DFT results

Within RPA+ on HSE06's orbitals, a Frenkel pair of F in CaF2 (fluorite-type) is found to have a formation energy (far apart and fully charged) of 2.65 eV.
Within r2SCAN, tetragonal Ba1 O6 Sr1 Ti2(101) surface (space group P4/mmm) (half a layer of SrO termination above TiO2, from the bulk band edges) is found to have an ionization energy of 5.5 eV.